Calculated properties

Within DFT (r2SCAN), SnCu2La (P63/mmc, hexagonal) is found to have a Cu quadrupolar coupling magnitude of 4.37 MHz, a Cu NQR frequency ν_NQR (highest line) of 2.18 MHz, a main component Vzz of the EFG tensor at Sn of -5.77 ×10²¹ V/m² and an asymmetry parameter η of the Sn EFG tensor of 0.00.

Ca2CrO4Cl (Pbcm) was studied in r²SCAN+U, where its local magnetic moment on Cr equals 0.76 μ_B.

Ni2InGe (P21/m) was studied in DFT (r2SCAN), where its g(EF) equals 0.39 per eV per atom.

Nb14Ba13O42 (P-1, triclinic) was studied in DFT (r2SCAN), where its average Bader volume per Ba atom equals 21.1 Å³, its average Bader volume per Nb atom equals 9.9 Å³ and its average Bader volume per O atom equals 12.8 Å³.

Within r²SCAN+rVV10, MoNbS4 (P-6m2, hexagonal) is found to have a Nb 4d PDOS per atom integrated over occupied states of 4.0, a Mo 4d PDOS per atom integrated over occupied states of 5.1, a DOS-weighted average of E − EF over occupied Mo 4d states of -3.47 eV, a S 3p PDOS per atom integrated over occupied states of 4.3 and a DOS-weighted average of E − EF over occupied S 3p states of -3.45 eV.

CoAg5F8 (I-4, tetragonal) was studied in r²SCAN+U, where its Ag 4d PDOS per atom integrated over occupied states equals 9.8, its centroid of the occupied Ag 4d PDOS (E_VBM = 0) equals -1.50 eV, its Co 3d PDOS per atom integrated over occupied states equals 7.1, its centroid of the occupied Co 3d PDOS (E_VBM = 0) equals -2.62 eV, its F 2p PDOS per atom integrated over occupied states equals 5.7 and its centroid of the occupied F 2p PDOS (E_VBM = 0) equals -3.84 eV.

Within DFT (r2SCAN), ZrNiGe2 (P4/nmm) is found to have a Ge 4p PDOS per atom integrated over occupied states of 2.9 and a DOS-weighted average of E − EF over occupied Ge 4p states of -3.28 eV.

InRhGd (P-62m, hexagonal) was studied in DFT (r2SCAN), where its imaginary part of the dielectric constant due to interband transitions at 0.5 eV equals 102, its imaginary part of the dielectric constant due to interband transitions at 0.75 eV equals 61, its imaginary part of the dielectric constant due to interband transitions at 1 eV equals 33, its imaginary part of the dielectric constant due to interband transitions at 1.25 eV equals 26, its imaginary part of the dielectric constant due to interband transitions at 1.5 eV equals 17 and its imaginary part of the dielectric constant due to interband transitions at 2 eV equals 19.

AlBaNaS3 (Pnma, orthorhombic) was studied in DFT (r2SCAN), where its me*[010] equals 0.46 m₀, its effective electron mass in the c direction equals 0.68 m₀ and its me*[100] equals 1.1 m₀.

Hf2FeCu3Al2 (P3m1) was studied in DFT (r2SCAN), where its Drude plasma frequency equals 2.90 eV, its root mean square (RMS) electron velocity on the Fermi surface equals 3.36 ×10⁵ m/s, its resistivity–mean free path product (ρλ) equals 21.6 ×10⁻¹⁶ Ω m², its lowest free-carrier plasma energy equals 1.37 eV, its largest principal plasma frequency equals 3.42 eV and its ρλ product along the best axis equals 15.8 ×10⁻¹⁶ Ω m².

Within r²SCAN shifted to the HSE06 gap, AmNaP2S6 (P-1, triclinic) is found to have a n (λ = 589 nm, E at 41° to a) of 2.16, a n (λ = 589 nm, E at 49° to a) of 2.34 and a refractive index at 589 nm at 37° to the c axis of 2.52.

Within r²SCAN shifted to the HSE06 gap, NdSrIO6 (P-31c, trigonal) (remark: 4f levels left out) is found to have an energy at which direct absorption first reaches 1 per micrometre of 4.98 eV, a calculated onset energy in excess of the band gap Eg of 0.49 eV, an energy at which direct absorption first reaches 10 per micrometre of 5.38 eV, an α at 589 nm (direct transitions only) of 0.00 per μm and a photovoltaic efficiency limit of a 0.5 μm film from direct optical transitions of 0.0 %.

Within DFT (r2SCAN), MoCa3N3 (Cmcm, orthorhombic) is found to have a nearest-neighbour bond length d(Mo–N) of 1.89 Å and a nearest-neighbour bond length d(Ca–N) of 2.41 Å.

Within r²SCAN+rVV10, BaPtAs (I41md) is found to have a mean Bader charge on barium atoms of 1.32 e, a mean Bader charge on platinum atoms of -0.81 e and a mean Bader charge on arsenic atoms of -0.51 e.

Within DFT (r2SCAN), Pt4CaGe12 (Im-3, cubic) is found to have a perceptual lightness L* of 73, a color coordinate a* of 3, a b* value of -5 and a CIELAB chroma of 6.

Within DFT (r2SCAN), AlPt2TiCa (I-4m2, tetragonal) is found to have an unscreened Drude plasma energy of 3.33 eV, a smallest principal Drude plasma energy ħω_p of 2.71 eV, a lowest plasmon energy of 13.29 eV, a solar energy absorption of an opaque layer of 47 %, a luminous transmittance of a 10 nm thick film of 26 % and a width of the hyperbolic region of 0.00 eV.

Within r²SCAN+U+rVV10, Fe2Cs3Cl8 (C2/m, monoclinic) is found to have a calculated VBM–CBM gap of 0.0 eV.

Within r²SCAN+rVV10 shifted to the HSE06 gap, RbBr2Cl (R3m) is found to have a refractive index perpendicular to the c axis at 589 nm of 1.67 and a refractive index along the c axis at 589 nm of 2.77.

weberite-type InNiAg2F7 was studied in r²SCAN+U, where its electron effective mass equals 0.51 m₀.

AlGaCu (P42/mmc, tetragonal) was studied in DFT (r2SCAN), where its Fermi-level DOS projected onto Cu 3d orbitals (per eV per Cu atom) equals 0.066, its Fermi-level DOS projected onto Ga 4s orbitals (per eV per Ga atom) equals 0.058, its Fermi-level DOS projected onto Ga 4p orbitals (per eV per Ga atom) equals 0.32 and its Fermi-level DOS projected onto Al 3p orbitals (per eV per Al atom) equals 0.27.

Within DFT (r2SCAN), AuPt4Ba2As3 (P-4m2, tetragonal) is found to have a g(EF) of 0.43 per eV per atom.

Within r²SCAN+rVV10, Bi2CeRb3S6 (C2/m, monoclinic) is found to have a mean Bader charge on rubidium atoms of 0.80 e, a mean Bader charge on cerium atoms of 1.88 e, a mean Bader charge on bismuth atoms of 1.38 e and a mean Bader charge on sulfur atoms of -1.17 e.

USm2O6 (Immm, orthorhombic) was studied in DFT (r2SCAN), where its electron effective mass equals 4.00 m₀.

UPbK2Br8 (P2/m, monoclinic) was studied in r²SCAN+U, where its me*[100] equals 36 m₀.